Simulation summary

Formula	Space group	Case	Theory	Result
AlAsGa2P2(010) slab	Cm	7.8 Å film	DFT-PBE	conduction band minimum below the vacuum level 4.2 eV
LaY	R3m	(11-20) surface, 7.4 Å film	DFT-PBE	average nearest-neighbor distance ⟨d_NN⟩ 3.501 Å; height difference between the highest and lowest nuclei in the film 5.676 Å; minimum interatomic distance 3.414 Å